Computed values

HSE06 ΔSCF on r2SCAN+rVV10 geometries gives a C atom (bonded to N and 3 C; one of 2 alike) of intact adsorbed W(NtBu)2(NMe2)2 on OH-terminated m-HfO2(-111) (terminal OH: 2.3 nm⁻², bridging OH: 2.3 nm⁻²) (coverage 0.57 per nm²) (remark: its lab check passed, but had no case like this; at best metastable, as a reacted form is lower) a C 1s core ionization energy (relative to the vacuum level of the surface with no adsorbate, calibrated using one experimental peak) of 291.18 eV.

PBEsol ΔSCF on r2SCAN+rVV10 geometries predicts that a C atom (bonded to 3 H and Si; one of 3 alike) of intact adsorbed SiMe3(OMe) on bare TiO2 anatase (101) surface (coverage 0.86 per nm²) (remark: its lab check passed, but had no case like this) has a C 1s core ionization energy (relative to the vacuum level of the surface with no adsorbate, calibrated using one experimental peak) of 290.03 eV.

r2SCAN ΔSCF on r2SCAN+rVV10 geometries predicts that a C atom (in C4H11N2Sb; bonded to 3 H and N; C-N 1.45 Å) of the adsorbed product of the step O-Sb(NMe2)2* + H → O-Sb(NMe2)(NMeCH2)* + H2 (earlier: Sb(NMe2)3 binds at O-H and loses NMe2 as HNMe2) on α-cristobalite SiO2(101) surface with 4.9 single silanol groups per nm² (coverage 0.61 per nm²) (remark: its lab check passed, but had no case like this; the product may have lower forms; less sure, as electrons probably drifted into a level that the hole pulls down) has a C 1s core ionization energy (relative to the vacuum level of the surface with no adsorbate, calibrated using one experimental peak) of 291.81 eV.

RPBE ΔSCF on r2SCAN+rVV10 geometries predicts that a C atom (bonded to 3 H and O; one of 4 alike) of intact adsorbed Ti(OMe)4 on bare Cu(111) surface (coverage 1.14 per nm²) (remark: its lab check passed, but had no case like this; the hole is probably overscreened in this small cell; a charge-transfer final state, so the main line may lie higher) has a binding energy of the C 1s photoemission line (zero at the Fermi level, calibrated using one measured line) of 286.85 eV.

r2SCAN ΔSCF on r2SCAN+rVV10 geometries gives a C atom (bonded to O and 2 C) of intact adsorbed acetylacetone (enol) on bare β-Ga2O3 (010) surface (coverage 0.73 per nm²) (remark: its lab check passed, but had no case like this; the surface is metastable, as it has a lower form; at best metastable, as a reacted form is lower; a bond of the surface opens; less sure, as electrons probably drifted into a level that the hole pulls down) a C 1s core ionization energy (relative to the vacuum level of the surface with no adsorbate, calibrated using one experimental peak) of 292.84 eV.

r2SCAN ΔSCF on r2SCAN+rVV10 geometries predicts that a C atom (in a molecule with no bond to the surface; bonded to 2 H, O and C; one of 4 alike) of intact adsorbed Si(OEt)4 on hydroxylated (0001) surface of α-Al2O3 with a bridging OH density of 15.3 nm⁻² (coverage 0.73 per nm²) (remark: its lab check passed, but had no case like this) has a C 1s core ionization energy (relative to the vacuum level of the surface with no adsorbate, calibrated using one experimental peak) of 291.15 eV.

PBEsol ΔSCF on r2SCAN+rVV10 geometries gives a C atom (bonded to 3 H and N; one of 2 alike) of intact adsorbed SiH3(NMe2) on 1 ML H(fcc)/Ru(0001) (coverage 0.99 per nm²) (remark: its lab check passed, but had no case like this) a binding energy of the C 1s photoemission line (zero at the Fermi level, calibrated using one measured line) of 285.60 eV.

r2SCAN ΔSCF on r2SCAN+rVV10 geometries predicts that a C atom (bonded to 2 H and 2 C; one of 2 alike) of intact adsorbed BuNH2 on bare Co(0001) surface (coverage 1.19 per nm²) (remark: its lab check passed, but had no case like this; the hole is probably overscreened in this small cell) has a binding energy of the C 1s photoemission line (zero at the Fermi level, calibrated using one measured line) of 284.96 eV.

PBEsol ΔSCF on r2SCAN+rVV10 geometries gives a C atom (bonded to 3 H and C; one of 6 alike) of intact adsorbed SiH2(NHtBu)2 on ZrO2(-111) (monoclinic, hydroxylated, bridging OH at 4.5 nm⁻²) (coverage 0.75 per nm²) (remark: its lab check passed, but had no case like this; a bond of the surface opens) a C 1s core ionization energy (relative to the vacuum level of the surface with no adsorbate, calibrated using one experimental peak) of 289.34 eV.

r2SCAN ΔSCF on r2SCAN+rVV10 geometries gives a C atom (in C2H6Si; bonded to 3 H and Si) of reacted SiMe3Cl (split into C2H6Si (on Ta), CH3 (on Ta) and Cl (on Ta)) on bare θ-TaN(0001), ending in Ta (coverage 1.12 per nm²) (remark: its lab check passed, but had no case like this; the surface is metastable, as it has a lower form; other products may be lower) a binding energy of the C 1s photoemission line (zero at the Fermi level, calibrated using one measured line) of 284.06 eV.

r2SCAN ΔSCF on r2SCAN+rVV10 geometries predicts that a C atom (in CH2O; bonded to H and O, and to W of the surface) of reacted HCOOH (split into CH2O (on W) and O (on W)) on W(110) with one threefold-site O atom per two top-layer W atoms (2×1 periodicity) (coverage 0.88 per nm²) (remark: its lab check passed, but had no case like this; other products may be lower) has a binding energy of the C 1s photoemission line (zero at the Fermi level, calibrated using one measured line) of 284.29 eV.

r2SCAN ΔSCF on r2SCAN+rVV10 geometries gives a C atom (in C5H7O2; bonded to H and 2 C, and to Ir of the surface) of the adsorbed product of the step Cu(acac)2 → Cu(acac)* + acac* on bare Ir(111) surface (coverage 0.98 per nm²) (remark: its lab check passed, but had no case like this; the product may have lower forms) a binding energy of the C 1s photoemission line (zero at the Fermi level, calibrated using one measured line) of 284.20 eV.

PBEsol ΔSCF on r2SCAN+rVV10 geometries predicts that a C atom (bonded to 3 H and C; C-C 1.51 Å) of intact adsorbed acetylacetone (enol) on bare diamond(100), with symmetric dimers (2×1) (coverage 0.99 per nm²) (remark: at best metastable, as a reacted form is lower) has a C 1s core ionization energy (relative to the vacuum level of the surface with no adsorbate, calibrated using one experimental peak) of 289.71 eV and a C 1s CLS relative to the substrate component of -1.35 eV.

r2SCAN ΔSCF on r2SCAN+rVV10 geometries predicts that a C atom (in C3H9Si; bonded to 3 H and Si; C-Si 1.88 Å) of reacted SiMe3Cl (split into C3H9Si (on N) and Cl (on Si)) on bare β-Si3N4 (10-10) surface (coverage 0.76 per nm²) (remark: its lab check passed, but had no case like this; other products may be lower) has a C 1s core ionization energy (relative to the vacuum level of the surface with no adsorbate, calibrated using one experimental peak) of 289.56 eV.

HSE06 ΔSCF on r2SCAN+rVV10 geometries gives a C atom (bonded to 2 F and C) of intact adsorbed hexafluorobutadiene on bare MgO(100) surface (coverage 0.71 per nm²) (remark: its lab check passed, but had no case like this; at best metastable, as a reacted form is lower; less sure, as electrons probably drifted into a level that the hole pulls down) a C 1s core ionization energy (relative to the vacuum level of the surface with no adsorbate, calibrated using one experimental peak) of 294.14 eV.

PBEsol ΔSCF on r2SCAN+rVV10 geometries gives a C atom (in C2H6N; bonded to 3 H and N; one of 2 alike) of the adsorbed product of the step SiH(NMe2)3 → SiH(NMe2)2* + NMe2* on pristine p(2×2)-reconstructed Ge(100) with buckled dimers (coverage 0.78 per nm²) (remark: its lab check passed, but had no case like this; the product may have lower forms) a C 1s core ionization energy (relative to the vacuum level of the surface with no adsorbate, calibrated using one experimental peak) of 290.00 eV.